DFT results

half-Heusler ZrPdSn was studied in r2SCAN, where its largest principal value of the lattice thermal conductivity tensor at 300 K calculated with the r²SCAN functional equals 15.15 W/(m·K).
Within r2SCAN, BaY2PdO5 (P4/mbm) is found to have a largest principal value of the lattice thermal conductivity tensor at 300 K calculated with the r²SCAN functional of 3.88 W/(m·K).